DFT results

At the r2SCAN level, Cu$_{6}$Zn$_{3}$Ga$_{2}$ (C2/m, monoclinic) shows an absorptive part of the interband relative permittivity at 0.5 eV of 76, an absorptive part of the interband relative permittivity at 0.75 eV of 78, an absorptive part of the interband relative permittivity at 1 eV of 63, an absorptive part of the interband relative permittivity at 1.25 eV of 39, an absorptive part of the interband relative permittivity at 1.5 eV of 25 and an absorptive part of the interband relative permittivity at 2 eV of 19.

According to r2SCAN+rVV10, InSbTe$_{2}$ (R3m, rhombohedral) has an absorptive part of the interband relative permittivity at 3 eV of 19 and an absorptive part of the interband relative permittivity at 5 eV of 3.1.

At the r2SCAN level, LaNi$_{3}$Sn$_{2}$ (P$\bar{6}$2m, hexagonal) shows an absorptive part of the interband relative permittivity at 3 eV of 11 and an absorptive part of the interband relative permittivity at 5 eV of 7.8.

According to r2SCAN, Y$_{6}$P$_{5}$Te (C2/m, monoclinic) has an absorptive part of the interband relative permittivity at 0.5 eV of 1.0, an absorptive part of the interband relative permittivity at 0.75 eV of 0.27, an absorptive part of the interband relative permittivity at 1 eV of 0.11, an absorptive part of the interband relative permittivity at 1.25 eV of 0.06, an absorptive part of the interband relative permittivity at 1.5 eV of 0.36 and an absorptive part of the interband relative permittivity at 2 eV of 7.0.

At the r2SCAN level, SrPd$_{2}$GeSi (P4/nmm, tetragonal) shows an absorptive part of the interband relative permittivity at 0.5 eV of 48, an absorptive part of the interband relative permittivity at 0.75 eV of 64, an absorptive part of the interband relative permittivity at 1 eV of 43, an absorptive part of the interband relative permittivity at 1.25 eV of 25, an absorptive part of the interband relative permittivity at 1.5 eV of 19 and an absorptive part of the interband relative permittivity at 2 eV of 9.3.

According to r2SCAN, SrRuZn2Ga (P4/mmm) has an absorptive part of the interband relative permittivity at 3 eV of 8.3 and an absorptive part of the interband relative permittivity at 5 eV of 9.7.

According to r2SCAN, SrMg$_{2}$PtZn (I4mm, tetragonal) has an absorptive part of the interband relative permittivity at 0.5 eV of 91, an absorptive part of the interband relative permittivity at 0.75 eV of 69, an absorptive part of the interband relative permittivity at 1 eV of 31, an absorptive part of the interband relative permittivity at 1.25 eV of 19, an absorptive part of the interband relative permittivity at 1.5 eV of 16 and an absorptive part of the interband relative permittivity at 2 eV of 12.

According to r2SCAN, Ir$_{2}$FeGa (I4/mmm, tetragonal) has an absorptive part of the interband relative permittivity at 3 eV of 23 and an absorptive part of the interband relative permittivity at 5 eV of 8.7.

At the r2SCAN level, ScFeBC (P4/nmm, tetragonal) shows an absorptive part of the interband relative permittivity at 3 eV of 12 and an absorptive part of the interband relative permittivity at 5 eV of 6.8.

According to r2SCAN, CaTcIrSi$_{2}$ (I$\bar{4}$m2, tetragonal) has an absorptive part of the interband relative permittivity at 3 eV of 10 and an absorptive part of the interband relative permittivity at 5 eV of 7.6.

According to r2SCAN, Ni$_{2}$Pt$_{2}$GeSi (P4mm, tetragonal) has an absorptive part of the interband relative permittivity at 0.5 eV of 32, an absorptive part of the interband relative permittivity at 0.75 eV of 26, an absorptive part of the interband relative permittivity at 1 eV of 30, an absorptive part of the interband relative permittivity at 1.25 eV of 33, an absorptive part of the interband relative permittivity at 1.5 eV of 32 and an absorptive part of the interband relative permittivity at 2 eV of 20.

According to r2SCAN, Rh3VS4 (P-43m) has an absorptive part of the interband relative permittivity at 0.5 eV of 19, an absorptive part of the interband relative permittivity at 0.75 eV of 31, an absorptive part of the interband relative permittivity at 1 eV of 21, an absorptive part of the interband relative permittivity at 1.25 eV of 25, an absorptive part of the interband relative permittivity at 1.5 eV of 20 and an absorptive part of the interband relative permittivity at 2 eV of 7.9.

According to r2SCAN, TaReSi (Ima2, orthorhombic) has an absorptive part of the interband relative permittivity at 0.5 eV of 49, an absorptive part of the interband relative permittivity at 0.75 eV of 41, an absorptive part of the interband relative permittivity at 1 eV of 28, an absorptive part of the interband relative permittivity at 1.25 eV of 22, an absorptive part of the interband relative permittivity at 1.5 eV of 22 and an absorptive part of the interband relative permittivity at 2 eV of 27.

According to r2SCAN, Ba$_{2}$Mg$_{6}$Al$_{3}$ (P$\bar{6}$2m, hexagonal) has an absorptive part of the interband relative permittivity at 0.5 eV of 83, an absorptive part of the interband relative permittivity at 0.75 eV of 46, an absorptive part of the interband relative permittivity at 1 eV of 25, an absorptive part of the interband relative permittivity at 1.25 eV of 22, an absorptive part of the interband relative permittivity at 1.5 eV of 18 and an absorptive part of the interband relative permittivity at 2 eV of 15.

At the r2SCAN level, Hf$_{5}$ZrC$_{4}$ (C2/m, monoclinic) shows an absorptive part of the interband relative permittivity at 0.5 eV of 43, an absorptive part of the interband relative permittivity at 0.75 eV of 33, an absorptive part of the interband relative permittivity at 1 eV of 29, an absorptive part of the interband relative permittivity at 1.25 eV of 22, an absorptive part of the interband relative permittivity at 1.5 eV of 19 and an absorptive part of the interband relative permittivity at 2 eV of 14.

According to r2SCAN, Ce$_{2}$N$_{2}$H (P$\bar{3}$m1, trigonal) has an absorptive part of the interband relative permittivity at 3 eV of 8.9 and an absorptive part of the interband relative permittivity at 5 eV of 5.3.